Computed values

orthorhombic AgMgZn [Imma] by mBEEF → volume per atom 17 A^3/atom